* MnRhZn6 (space group P-6m2): DFT (r2SCAN) field gradient Vzz (Mn) 2.48 ×10²¹ V/m², field gradient's asymmetry (Mn) 0.00, quadrupole coupling size (Mn) 19.8 MHz, highest NQR line (Mn) 5.94 MHz, field gradient Vzz (Rh) -1.62 ×10²¹ V/m², field gradient's asymmetry (Rh) 0.00
* Ca2Ru2GeSi (space group No. 99): DFT (r2SCAN) field gradient Vzz (Ru) 9.08 ×10²¹ V/m², field gradient's asymmetry (Ru) 0.16, quadrupole coupling size (Ru) 101 MHz, highest NQR line (Ru) 30.1 MHz, field gradient Vzz (Ge) 0.01 ×10²¹ V/m², field gradient Vzz (Si) 1.57 ×10²¹ V/m²
* CsBiVI6 (space group No. 149): r²SCAN+U+rVV10 field gradient Vzz (Cs) -4.79 ×10²¹ V/m², field gradient's asymmetry (Cs) 0.00, quadrupole coupling size (Cs) 0.397 MHz, highest NQR line (Cs) 0.085 MHz, field gradient Vzz (Bi) 1.60 ×10²¹ V/m², field gradient's asymmetry (Bi) 0.00
* BaRhSn (space group No. 198): DFT (r2SCAN) field gradient Vzz (Sn) 20.2 ×10²¹ V/m², field gradient's asymmetry (Sn) 0.00